First-principles data

PtPdSb2 (P-3m1) / vdW-DF2 / density of states within about 0.2 eV of the Fermi level: 0.543 states/eV per atom
InNbTa2 (P4/mmm), fixed Zr2NbIn cell / HSE12 / density of states within about 0.2 eV of the Fermi level: 0.422 states/eV per atom
Ag2Pd6B (Fm-3m) / rev-vdW-DF2 (remark: doubtful) / density of states within about 0.2 eV of the Fermi level: 0.445 states/eV per atom
Hf2CSe (R-3m) / r2SCAN-L / density of states within about 0.2 eV of the Fermi level: 0.299 states/eV per atom / mean Fermi velocity: 3.496 10⁵ m/s
BeCdSn2Bi4 (I-4) / r2SCAN / density of states within about 0.2 eV of the Fermi level: 0.067 states/eV per atom
CsWBr6 (cesium hexabromotungstate(V)) (R-3m), +4.5% isotropic strain within the (0001) plane / LDA / density of states within about 0.2 eV of the Fermi level: 1.120 states/eV per atom / energy relative to the unstrained cell: 18.36 meV/atom / mean in-plane stress, positive in tension: 1.824 GPa
RhV (P2/m), biaxially strained by +2% in the (001) plane, cell otherwise fixed / WC / density of states within about 0.2 eV of the Fermi level: 0.800 states/eV per atom
BaRuCoAs2 (I-4m2) / PBEsol / density of states within about 0.2 eV of the Fermi level: 0.497 states/eV per atom / shear modulus (Hill average): 48.11 GPa / Young's modulus (Hill average): 122.0 GPa / elastic constant C11: 170.9 GPa / elastic constant C12: 61.40 GPa / elastic constant C13: 59.47 GPa
CoHf2N (Cmcm), -1.6% strain applied along the [010] axis / PBEsol / density of states within about 0.2 eV of the Fermi level: 0.692 states/eV per atom / energy relative to the unstrained cell: 2.902 meV/atom / uniaxial stress, positive in tension: -4.170 GPa
NiPdGe (P4/nmm) / r2SCAN+rVV10 / density of states within about 0.2 eV of the Fermi level: 0.159 states/eV per atom
NiVBaP2 (I-4m2), +1.6% isotropic strain within the (110) plane / vdW-DF-cx / density of states within about 0.2 eV of the Fermi level: 0.470 states/eV per atom / spin polarisation near the Fermi level: 49.59 % / largest spin moment on one atom: 0.852 μB
Ni2Mo (P6/mmm) / WC / density of states within about 0.2 eV of the Fermi level: 0.914 states/eV per atom / mean Fermi velocity: 3.834 10⁵ m/s
RhIr2V (P4/mmm), -1% isotropic strain within the (110) plane / r2SCAN+SOC / density of states within about 0.2 eV of the Fermi level: 0.482 states/eV per atom / mean Fermi velocity: 5.142 10⁵ m/s / energy relative to the unstrained cell: 6.166 meV/atom / mean in-plane stress, positive in tension: -7.360 GPa
HfCo2Si2 (I4/mmm), +1% isotropic strain within the (110) plane / HSE06 / density of states within about 0.2 eV of the Fermi level: 0.288 states/eV per atom / energy relative to the unstrained cell: 3.626 meV/atom / mean in-plane stress, positive in tension: 4.466 GPa
AlSb (P63/mmc) / r2SCAN+D3(BJ) (remark: doubtful) / density of states within about 0.2 eV of the Fermi level: 0.305 states/eV per atom
CuNb4Sc (P4/mmm) / HSE06 / density of states within about 0.2 eV of the Fermi level: 0.808 states/eV per atom
NbRuCo2 (P4/mmm), +4.5% shear strain between [001] and [110] / WC / density of states within about 0.2 eV of the Fermi level: 1.051 states/eV per atom / mean Fermi velocity: 3.267 10⁵ m/s
1T-titanium disulphide (P-3m1), +3.6% shear, axes [1-100] and [11-20] / GFN1-xTB (tight binding) / density of states within about 0.2 eV of the Fermi level: 1.656 states/eV per atom / mean Fermi velocity: 0.493 10⁵ m/s / energy relative to the unstrained cell: 3.203 meV/atom / shear stress: 1.639 GPa
NbFePb2O6 (P4/mmm) / PBEsol / density of states within about 0.2 eV of the Fermi level: 0.326 states/eV per atom / spin polarisation near the Fermi level: -47.06 % / largest spin moment on one atom: 2.889 μB; vs experimental value: PbFe0.5Nb0.5O3 (alloy, rhombohedral perovskite, R3): ordered moment 0.8 μB (polycrystal, for Fe, 77 K, neutron diffraction)
PtGe (platinum monogermanide) (R-3m) / WC / density of states within about 0.2 eV of the Fermi level: 0.341 states/eV per atom / mean Fermi velocity: 10.19 10⁵ m/s
Mo2AsP (Pmc21) / r2SCAN / density of states within about 0.2 eV of the Fermi level: 0.518 states/eV per atom
TiAs (titanium monoarsenide) (P-6m2), -3% isotropic strain within the (0001) plane / AM05 / density of states within about 0.2 eV of the Fermi level: 1.158 states/eV per atom / mean Fermi velocity: 2.350 10⁵ m/s / spin polarisation near the Fermi level: -19.98 % / largest spin moment on one atom: 0.351 μB / energy relative to the unstrained cell: 13.95 meV/atom / mean in-plane stress, positive in tension: -4.007 GPa
AlAg5 (P4/mmm), +1.5% strain applied along the [100] axis / LDA / density of states within about 0.2 eV of the Fermi level: 0.279 states/eV per atom / energy relative to the unstrained cell: 0.474 meV/atom / uniaxial stress, positive in tension: 0.334 GPa
AuVHf2 (P4/mmm), fixed Ti2VAu cell / mBEEF / density of states within about 0.2 eV of the Fermi level: 0.880 states/eV per atom / mean Fermi velocity: 3.899 10⁵ m/s